Computed values

* α-cristobalite SiO2(101) with 4.9 single silanols per nm², C atom (in a molecule with no bond to the surface; bonded to 2 H, C and Si) of intact adsorbed Si(nPr)(OMe)3, coverage 0.61 per nm²: PBEsol ΔSCF on r2SCAN+rVV10 geometries (remark: its lab check passed, but had no case like this) core-level C 1s binding energy (from the vacuum level of the adsorbate-free surface, calibrated to one measured line) 290.63 eV
* clean (110)-oriented AlAs surface, reaction As4(g) → As4* (adsorption of a growth species), 1.36 nm² cell: RPBE//r2SCAN+rVV10 (remark: not checked against measurements) adsorption energy (negative if bound) 0.07 eV